First-principles data

AuCrSnTe₅ [P2/m] / r2SCAN+rVV10 / formation energy: -0.24 eV/atom
Cu2TaO4 [P-1] / DFT (r2SCAN) / volume: 13.2 Å³/atom
CuAlSnF₇ [P1] / r2SCAN+rVV10 / formation energy: -2.85 eV/atom
Ag₅PO₄ [I4̄2m] / r2SCAN+rVV10 / density: 7.53 g/cm³ / energy above competing phases: 125 meV/atom / cohesive energy: 3.96 eV/atom / states at Fermi level: 0.10 per eV per atom
InAlSn₃N₄ [P3m1] / r2SCAN+rVV10 / formation energy: -0.12 eV/atom
CuFeIn₂O₅ [P6̄m2] / r2SCAN+U / gain of a spin spiral over the lowest collinear order: 13.3 meV per magnetic atom / twist of the spin spiral: 737 ° per nm / period of the spin spiral: 5 Å / angle from collinear of the spiral's nearest spins that turn: 60 °
NiTiGeO₅ [P1̄] / r2SCAN+U / net magnetic moment: 0.00 μB/atom
NbO(PO₄) [Pnma], (101) surface plane / DFT (r2SCAN) / surface energy: 0.66 J/m2
AlHfF₇ [P2₁/c] / r2SCAN+rVV10 / net magnetic moment: 0.00 μB/atom
Mg₃SbP [P4/nmm] / r2SCAN+rVV10 / net magnetic moment: 0.00 μB/atom
InGa3N4 [Cm] / AMSET (on r2SCAN's bands) / mobility of electrons in the cell: 1913.4 cm²/(V s) / mobility of holes in the cell: 84.2 cm²/(V s)
FeTiSnO₆ [P4̄2₁m] / r2SCAN+U+rVV10 / formation energy: -2.18 eV/atom